* rutile SnO2 (space group P42/mnm), F on O's site next to In on Sn's site, charge +1, spin 1/2, about Cs symmetry, nucleus: Sn with 6 O at 2.01 to 2.18 Å, 2.18 Å from the atom with the most spin: PBEsol on HSE06 geometries (remark: the isotropic part lacks core polarization) isotropic ¹¹⁹Sn hyperfine coupling constant A<sub>iso</sub> 130 MHz, axial component b of the tin-119 hyperfine tensor (A∥ = A<sub>iso</sub> + 2b) 3.33 MHz